Simulation summary

When a sheet of GaAlSeS (two layers, turned 180°, Se over S) is calculated with PET-MAD-S 1.6+D3(BJ) (machine-learned potential), the bilayer binding energy is 0.183 J/m^2.

When Hf2ZrTiN2 (Pm) (superlattice, 1/1 stacking) is calculated with SevenNet-l3i5 (machine-learned potential), the Debye temperature ΘD from the average sound velocity is 334.2 K.

We ran HSE06 hybrid DFT on Sc4Au2TlCd (P4/mmm) (superlattice, 1/1 stacking) and found that its computed electronic band gap is 0.00 eV.

When Pd3Cd (P63/mmc) is calculated with r2SCAN meta-GGA, the electronic density of states near the Fermi level (within about 0.4 eV) is 0.802 states/eV per atom.

We ran DFT (PBEsol) on delta-Pd2Al3 and found that its enthalpy of formation is -0.79 eV per atom.

We ran MACE-MPA-0 (machine-learned potential) on In2SbAs (P4/mmm) (superlattice, 1/1 stacking) and found that its Hill shear modulus is 21.76 GPa, its Young's modulus (Voigt–Reuss–Hill average) is 57.24 GPa, its Poisson's ratio (Hill) is 0.315, its polycrystalline P-wave velocity is 3.451 km s⁻¹, its speed of sound (shear waves, polycrystal) is 1.793 km s⁻¹ and its Debye temperature ΘD from the average sound velocity is 201.3 K.

When hcp Sn (P63/mmc) is calculated with DFT (PBEsol), the electronic density of states near the Fermi level (within about 0.4 eV) is 0.530 states/eV per atom.

We ran SevenNet-0 (machine-learned potential) on AuAlZn (P4/mmm) (2 + 2 superlattice) and found that its enthalpy of formation is -0.31 eV per atom.